r²SCAN+SOC + Boltzmann transport with a constant mean free path gives hexagonal Ag2K (P63/mmc, No. 194) (DFT-r2SCAN optimised crystal structure) (remark: the same calculation in r2SCAN missed its lab check) an apparent carrier concentration from the magnitude of the mean Hall coefficient at 295 K of 2.98 ×10²² cm⁻³ and a μH(295 K) per nm of mean free path of 1.03 cm2/V·s. LAK on r²SCAN geometries predicts that a Ga atom (neighbours O at 1.81, 1.86, 2.09 and 2.10 Å; nearest metal Zn at 2.92 Å; 1.85 Å from the defect) with the most spin in its sphere at an O vacancy (charge +1; the missing O was bonded to 2 In, 1 Ga and 1 Zn; nearest metals Ga at 1.8 Å, In at 2.3 Å, In at 2.4 Å, Zn at 2.5 Å and Ga at 3.2 Å) in amorphous indium gallium zinc oxide with an atomic ratio of In:Ga:Zn = 2:1:3 (remark: a learned potential made the glass; it may ionize in a larger cell; this form is never the stable one in HSE06) has a l = 0 component of the spin population in the atom's PAW augmentation sphere of 0.056 electrons, an on-site p spin magnetisation within the PAW radius of 0.053 electrons and a local d spin magnetization in the PAW sphere of 0.010 electrons. rev-vdW-DF2 gives CH2NCH2 dissociation into CH2N and CH2 on the Si-terminated (011) surface of PtSi (lattice axes b < a < c) (remark: this method missed its lab check) a forward activation barrier from the adsorbed reactant of 0.94 eV. rev-vdW-DF2 gives H2 adsorbed on Ir(111) precovered with 2.9 CH2CHCH2 per nm² (1.03 nm² cell) (remark: this method missed its lab check on clean surfaces) a chemisorption or physisorption energy (negative if bound) of -0.09 eV and a ΔE_ads relative to the clean surface (positive = weaker adsorption) of -0.04 eV. HSE06 ΔSCF on r²SCAN+rVV10 geometries gives an Al atom (bonded to 3 C, and to O of the surface) of intact adsorbed AlEt3 on amorphous InGaZnO4 with 6.9 OH per nm² (coverage 0.86 per nm²) (remark: its lab check passed, but had no case like this; one small patch, and a learned potential made the glass; the surface is metastable, as it has a lower form; its calibration, in a metal, may not carry over; at best metastable, as a reacted form is lower) an Al 2p3/2 core-electron binding energy (CEBE) from the adsorbate-free substrate's vacuum level on a scale anchored to one measured line of 76.73 eV. r²SCAN+rVV10 gives tetragonal (P42/nmc) ZrO2:Sr with Sr at a cation-site fraction of 3.12% and compensating V_O at an O-site fraction of 1.56% (film constrained in plane to the (111) net of the polar phase, biaxially strained by 0%, own lowest-energy orientation, alloy modeled by one Zr31SrO63 SQS) an effective CN of Sr of 7.2, a mean bond length at Sr sites of 2.472 Å, an effective CN of Zr of 6.6, a mean bond length at Zr sites of 2.151 Å, an effective CN of O of 3.3 and a mean bond length at O sites of 2.154 Å. LAK + Boltzmann transport with a constant relaxation time predicts that LaNiZn (P-62m) (r2SCAN structure) (remark: the same calculation in r2SCAN missed its lab check on Hall coefficients for a constant mean free path) has an ordinary low-field Hall coefficient RH for B ∥ a at 295 K (negative for electrons) of -2.23 ×10⁻¹⁰ m³/C, a normal Hall coefficient at 295 K in a weak magnetic field parallel to c (negative for n-type conduction) of 1.66 ×10⁻¹⁰ m³/C and a low-field ordinary Hall constant at 295 K, averaged over field directions (positive if hole-like) of -0.929 ×10⁻¹⁰ m³/C. r²SCAN ΔSCF predicts that an yttrium atom occupying a titanium lattice site complexed with a hydrogen interstitial defect (Y_Ti–H_i) in anatase TiO2 (I41/amd, No. 141) (charge 0, atom: O with 2 Ti at 1.91 to 1.92 Å and 1 Y at 2.24 Å, 2.2 Å from the defect) (remark: such values missed their lab check) has a binding-energy shift of the O 1s photoemission peak from its position in the defect-free material of -0.28 eV, an initial-state component of the oxygen 1s XPS chemical shift, referenced to the defect-free host of -0.32 eV and a final-state contribution to the O 1s core-level shift relative to the perfect crystal of 0.04 eV. r²SCAN predicts that Ga on As's site at the perfect screw dislocation in GaAs (F-43m) (Burgers vector 1/2⟨110⟩, line along ⟨110⟩, core structure: glide set, reconstructed with a double period, one defect per 16.0 Å of line) has a nearest-neighbor distance of Ga at the dislocation core, charge state 0 of 2.4 Å, a Löwdin atomic charge of Ga at the dislocation core (defect charge state 0) of 0.04 e, a distance from the dislocation core center to the most stable site, q = 0 of 0.9 Å and a Voronoi excess volume, before segregation, of its most favourable core site at charge 0 of 5.6 %. CCSD(T)//ωB97X-D3(BJ) gives gaseous SH(OiPr) (name: hydrido(isopropoxo)sulfur) (remark: not checked against measurements) a vertical IE of 9.35 eV, an adiabatic electron affinity (AEA) of 0.27 eV and a VDE of the anion of 2.29 eV. r²SCAN+SOC predicts that hexagonal Laves phase Os2La (DFT-r2SCAN optimised crystal structure) has a ρλ along the a axis at constant λ of 14.7 ×10⁻¹⁶ Ω m², a ρ₀λ product along c (constant mean free path approximation) of 14.2 ×10⁻¹⁶ Ω m² and a resistivity-mean free path product ρλ in the constant-λ approximation (from the orientationally averaged conductivity) of 14.5 ×10⁻¹⁶ Ω m². r²SCAN+rVV10 gives In-substituted wurtzite GaN (16.7% cation-site substitution) (film orientation (0001), +3% biaxial strain, Ga40In8N48 simulation cell, one quasi-random structure) a mean BEC of Ga perpendicular to c of 2.71 e, a mean Born effective charge of gallium parallel to the c axis of 2.80 e, a mean BEC of In perpendicular to c of 2.79 e, a mean Born effective charge of indium parallel to the c axis of 3.02 e, a mean BEC of N perpendicular to c of -2.73 e and a mean Born effective charge of nitrogen parallel to the c axis of -2.84 e. transition-state theory on HSE06-D3(BJ)//r²SCAN+rVV10 with a ωB97M-V cluster correction gives the reaction NH2(g) + H* → NH3(g) (abstraction by a radical) at a surface Si atom on H-terminated 4H-SiC(0001) (A_cell = 0.98 nm²) (remark: r2SCAN+rVV10 missed its lab check on barriers) a log_10 r for barrier crossing from the gas phase (r in s⁻¹ per unoccupied site, p = 1 Torr, T = 1100 °C) of 3.8, a log_10 r for barrier crossing from the gas phase (r in s⁻¹ per unoccupied site, p = 1 Torr, T = 1350 °C) of 4.0 and a log_10 r for barrier crossing from the gas phase (r in s⁻¹ per unoccupied site, p = 1 Torr, T = 1600 °C) of 4.1. HSE06-D3//r²SCAN+rVV10 predicts that Ta(NtBu)(NMe2)3 adsorbed on α-cristobalite SiO2(101) with 4.9 single silanols per nm² (coverage 0.61 per nm², reacted: TaC10H29N4 (with H2 from the surface, on O)) (remark: the same calculation in r2SCAN+rVV10 missed its lab check; other products may be lower) has a reactive adsorption energy E_ads vs. gas-phase adsorbate (more negative = stronger binding) of -2.76 eV. rev-vdW-DF2 gives MoOBr4 bound to the (001) face of β-Mo2N terminated by both molybdenum and nitrogen a nearest-neighbor distance from adsorbate Mo to surface Mo of 2.88 Å, a nearest-neighbour Br_ads–Mo_surf distance of 2.57 Å, a nearest-neighbour O_ads–Mo_surf distance of 2.00 Å, a longest Mo-Br bond length in the adsorbate of 2.77 Å and a r(Mo–O) within the adsorbate of 1.82 Å. ωB97X-D3(BJ) predicts that gas-phase silyl group transfer between Co(CH2CHCH2)(CO)3 and SiH2Cl2 producing Co(SiHCl2)(CO)3 and CH3CHCH2 has a ΔSr(T = 298 K, P = 1 bar) of 22.9 J/(mol K) and a zero-point energy correction to the reaction enthalpy of 1.8 kJ/mol. HSE06-D3(BJ)//r²SCAN+rVV10 gives the ligand transfer F* + Zn(CH3)2 → CH3* + ZnF(CH3), which hands CH3 to a top Al atom (originally bonded to 3 O and 3 F) on surface-fluorinated α-Al2O3(0001), 15.3 F nm⁻² (1.37 nm² slab cell) (remark: not checked against measurements) an adsorption energy before reaction (negative if bound) of -0.37 eV and an energy of the separated products relative to the separated reactants, in the most stable surface configuration found of 1.72 eV. PBEsol (partly with r²SCAN force constants) + T-matrix and Boltzmann transport predicts that Mo on Ga's site in wurtzite GaN (P63mc) (charge +3, no free-carrier scattering, averaged over directions) (remark: the same calculation in r2SCAN missed its lab check on dopants that give free carriers; the defect's scattering is probably a little low; from a small supercell, whose images affect the defect strongly) has a kL (300 K, defect conc. 1e17 cm⁻³) of 224 W/m-K, a κL at 300 K with 1 × 10¹⁸ defects/cm³ of 219 W/m-K, a 300 K lattice thermal conductivity at a defect density of 1E19 cm-3 of 190 W/m-K, a κ_latt(300 K) at a defect concentration of 1×10²⁰ cm⁻³ of 116 W/m-K and a phonon thermal conductivity at 300 K and a defect density of 1 × 10²¹ cm⁻³ of 49.2 W/m-K. r²SCAN+rVV10 gives the reaction Mo(CO)6 → Mo(CO)5* + CO on hydroxylated m-ZrO2(-111) surface (4.5 bridging OH/nm²) (in-plane cell area 1.33 nm²) a Bader charge of the reacting O atom at the transition state of -1.25 e, a Bader charge of the reacting Mo atom at the transition state of 1.46 e and a Bader charge of the reacting C atom at the transition state of 1.03 e. scalar-relativistic ωB97M-V predicts that the Ru + Pt system (two neutral atoms in free space) (lowest-energy state found, with respect to the isolated atoms) (remark: not checked against measurements; lacks spin-orbit coupling, which matters here) has an interatomic potential at 1.8 Å of 2.056 eV, an interatomic potential at 2 Å of -1.638 eV and an interatomic potential at 2.2 Å of -2.718 eV. HSE06 gives a titanium interstitial defect (Ti_i) in diamond cubic Si (Fd-3m, No. 227) (lowest formation energy configuration for each q) (remark: a charge isn't stable at this strain) a formation energy shift for q = 0 under +2% in-plane biaxial strain on (001), energetically preferred orientation of -192 meV. ωB97M-V//r²SCAN+rVV10 gives a full inhibitor layer of trimethoxy(propyl)silane (bound by Si(nPr)(OMe)3 + H* → SiC5H13O2* + CH4O) on OH-terminated a-WO3 (4.1 OH/nm²) as a model for tungsten native oxide (2.0 molecules per nm² in a 1.46 nm² surface cell) (remark: r2SCAN+rVV10 missed its lab check on layers' densities and losses; one patch of a glass that a learned potential made) a total reaction energy of the layer divided by its number of molecules of -0.84 eV and a reaction energy for re-adsorption of the most weakly bound molecule of -0.82 eV. HSE06 on r²SCAN+rVV10 geometries gives GaN, layered hexagonal, buckling suppressed by constraint, Sc dopant on 12.5% of cation sites (unstressed, disorder represented by a single Ga42Sc6N48 quasirandom cell) (remark: not checked against measurements) an energy difference from the wurtzite phase, E − E_wurtzite of 378.0 meV per formula unit. LAK on r²SCAN geometries gives a Ga atom (bonded to 5 O at 1.83 to 2.16 Å) in amorphous In-Ga-Zn oxide (In:Ga:Zn = 3:2:1) (defect-free, quenched sample 1) (remark: such values missed their lab check; a learned potential made the glass; the sign means little, as η is near 1) a C_Q(⁷¹Ga) of 17.3 MHz. r²SCAN gives cleavage fracture on a (111) plane decorated with As_Rh substitutional defects in cubic Rh (Fm-3m, No. 225) (Γ_As = 4.0 nm⁻² (1 per 4 primitive 2D cells), cell charge q = 0, cleaved between atomic planes spaced by 2.19 Å) (remark: not checked against measurements) a Griffith work of fracture after relaxation (both fracture surfaces together) of 3.68 J m-2. r²SCAN+rVV10 predicts that EtOH adsorbed on bare Al(111) (coverage 0.91 per nm², intact) (remark: some Bader basins are ill defined) has a total Bader charge summed over the adsorbate atoms, net of nuclear charge of -0.11 e. HSE06 on r²SCAN geometries predicts that an O atom (bonded to 3 In and 1 Zn; 3.35 Å from the defect) at an O vacancy (charge 0; the missing O was bonded to 2 In, 1 Ga and 1 Zn; nearest metals Zn at 1.4 Å, In at 2.3 Å, In at 2.4 Å, Ga at 2.4 Å and Zn at 3.5 Å) in amorphous In-Ga-Zn oxide (In:Ga:Zn = 2:1:1) (remark: such values missed their lab check; a learned potential made the glass; it may ionize in a larger cell; the sign means little, as η is near 1) has a ¹⁷O quadrupolar coupling constant C_Q of 2.70 MHz. ωB97M-V/C-PCM//B3LYP-D4 predicts that Si-O bond breaking by H2O in the water-solvated Si(OH)3-OSiF3 cluster model of SiO2 (pure water, 3 explicit water molecules added, via the associative pathway) (remark: this method missed its lab check; the change with temperature is unreliable) has a per-bond log10 TST rate (rate in s⁻¹) in water alone at T = 80 °C of -0.8 and a per-bond log10 TST rate (rate in s⁻¹) in water alone at T = 160 °C of -0.1. CCSD(T)//ωB97X-D3(BJ) gives the gas-phase dissociative electron attachment e⁻ + Te(iPr) → Te + iPr⁻ (remark: not checked against measurements; a structure keeps a stray imaginary mode) a thermochemical threshold at 0 K of 2.28 eV. transition-state theory on rev-vdW-DF2//r²SCAN+rVV10 predicts that the reaction Et2S → C4H9S* + H* (by C-H scission, on the surface's metal atoms; Et2S = diethyl sulfide) on bare TiN(100) (1.16 nm² cell, gas at 10 Pa) (remark: this method missed its lab check on sticking probabilities; with estimated vibrations) has a log10 of the rate constant from the adsorbed state in s⁻¹ at 250 °C of -0.5. r²SCAN+rVV10 gives a tetragonal BaTiO3(001) thin film (space group P4mm) with silver (001) top and bottom electrodes shorted together (16 cation-containing layers, TiO2/BaO lower/upper terminations, face-centred cubic Ag strained into registry with the film, atomically abrupt, monodomain, after spontaneous down-to-up polarization reversal) (remark: not checked against measurements; carriers spilled into the film in r2SCAN+rVV10, so barriers and fields reflect a pinned band edge, not the interface) an out-of-plane electric field E_film (negative if opposed to the polarization P) of 0.1 MV/cm. RPBE + transition-state theory with r²SCAN vibrations predicts that a vacancy on the copper sublattice (VCu) in monoclinic AlCu (C2/m, No. 12) (angle between the a and c axes of 125°) (remark: the same calculation in r2SCAN missed its lab check on diffusion in compounds; the path runs obliquely to this direction) has a log10(D_defect,c / cm² s⁻¹) at 300 °C of -11.1.